compound & symmetry & method & remark & result \\
\hline
Sc2SSeH2 & P-3m1 & WC & - & average electron effective mass 0.28 m₀ \\
Hf2NbN2 & R3m & DFT (PBEsol) & - & bulk resistivity at room temperature 72 μΩ·cm \\
SbNO & Cc, monoclinic & PET-OMat-S (machine-learned potential) & - & frequency of the lowest Γ-point optical mode (negative values denote imaginary frequencies) 142.2 1/cm \\
VBaSbO$_6$ & P312, trigonal & PBEsol+U & - & harmonic mean of the directional hole effective masses 1.881 m₀ \\
Ag2P & Fm-3m & r²SCAN+SOC & - & V/N 18 Å³ per atom \\
InAl2NP2 & Imm2 & LAK & doubtful & harmonic mean of the directional hole effective masses 0.372 m₀ \\
BaSrCdCl6 & Imm2 & HSE06 hybrid DFT & - & theoretical lowest direct band-gap energy E$_{dir}$ 4.337 eV; harmonic mean of the directional hole effective masses 1.464 m₀ \\
Mn$_2$AsPSe$_8$ & P$\bar{1}$, triclinic & rVV10 & - & V/N 22 Å³ per atom \\